r2SCAN gives KSc2F7 (Cmmm, orthorhombic) a formation energy of -4.06 eV per atom.
r2SCAN predicts that a random alloy of Ba4Nb0.25Ta1.75O9 (P6_3/m, hexagonal) has a formation energy of -3.22 eV per atom.
r2SCAN gives SrSi7P10 (P1, triclinic) a formation energy of -0.34 eV per atom.
r2SCAN+rVV10 predicts that Sb8Te3 (R-3m, rhombohedral) has a formation energy of -0.06 eV per atom.
r2SCAN predicts that a random alloy of Sr4Ir0.5Rh0.5O6 (R-3c, rhombohedral) has a formation energy of -2.51 eV per atom.
r2SCAN+U+rVV10 gives CdCoCl4 (C2/m, monoclinic) a formation energy of -1.19 eV per atom.
r2SCAN+rVV10 gives a random alloy of Cd0.875Fe0.125Se (P6_3mc, hexagonal) a formation energy of -0.66 eV per atom.
r2SCAN predicts that a random alloy of MgSi0.375Ge0.625N2 (Pna2_1, orthorhombic) has a formation energy of -0.97 eV per atom.
r2SCAN gives MgCdO2 (R-3m) a formation energy of -2.06 eV per atom.
r2SCAN gives ordered Sc2Se0.5S2.5 (C2/m, monoclinic) a formation energy of -2.06 eV per atom.
r2SCAN+U predicts that a random alloy of LaV0.125Sc0.875O3 (Pnma, orthorhombic) has a formation energy of -3.84 eV per atom.
r2SCAN predicts that Ti3Ga2O (P4_132, cubic) has a formation energy of -1.33 eV per atom.
r2SCAN+rVV10 gives SrTcBr6 (C2/m) a formation energy of -1.20 eV per atom.
r2SCAN predicts that a random alloy of Al3.5Ir0.5C3 (R-3m, rhombohedral) has a formation energy of -0.01 eV per atom.
r2SCAN+rVV10 predicts that a random alloy of Hf0.633Zr0.367S3 (P21/m) has a formation energy of -1.41 eV per atom.
r2SCAN gives a random alloy of Ti0.95Hf0.05O2 (Pbca, orthorhombic) a formation energy of -3.34 eV per atom.
r2SCAN+rVV10 gives Ba2Bi2O2Se3 (C2/m, monoclinic) a formation energy of -1.74 eV per atom.
r2SCAN+rVV10 gives ordered CdTe0.75S0.25 (Pmm2, orthorhombic) a formation energy of -0.56 eV per atom.
r2SCAN gives a random alloy of Ni0.476Co0.524Si2 (Fm-3m, cubic) a formation energy of -0.42 eV per atom.
r2SCAN gives a random alloy of Ni21Sn2P1.333B4.667 (Fm-3m, cubic) a formation energy of -0.28 eV per atom.
r2SCAN predicts that Sc2GeTe (P6_3/mmc, hexagonal) has a formation energy of -1.20 eV per atom.
r2SCAN+rVV10 gives a random alloy of Pd(S0.25Se0.75)2 (Pbca, orthorhombic) a formation energy of -0.31 eV per atom.
r2SCAN gives a random alloy of Al3.467Sb0.533C3 (R-3m, rhombohedral) (remark: The cell didn't keep the structure that is given, since its atoms moved up to 1.2 Å from their sites, so its values are those of a distorted form) a formation energy of 0.09 eV per atom.
r2SCAN+U predicts that a random alloy of V1.5In0.5O3 (C2/c) has a formation energy of -2.33 eV per atom.